DFT results

compound & case & method & remark & surface work function in the presence of the adsorbate [eV] \\
\hline
p(2×2)-O/Ir(111) (0.25 ML, fcc hollow) & intact adsorbed MoCl5, coverage 0.98 per nm² & r²SCAN on r²SCAN+rVV10 geometries & may be in another magnetic state; at best metastable, as a reacted form is lower; a bond of the surface opens & 6.13 \\
adsorbate-free Cu (100) facet & intact adsorbed SiMe3Cl, coverage 0.99 per nm² & r²SCAN on r²SCAN+rVV10 geometries & - & 3.56 \\
bare, distorted (100) surface of cubic TaN & reacted CF2 (split into C (on N and Ta) and 2 × F (on Ta)), coverage 0.65 per nm² & r²SCAN on r²SCAN+rVV10 geometries & the thin slab distorts; the surface is metastable, as it has a lower form; other products may be lower & 3.99 \\
adsorbate-free Pt (111) facet & reacted GeH4 (split into GeH (on Pt) and 3 × H (on Pt)), coverage 0.94 per nm² & r²SCAN on r²SCAN+rVV10 geometries & other products may be lower & 5.13 \\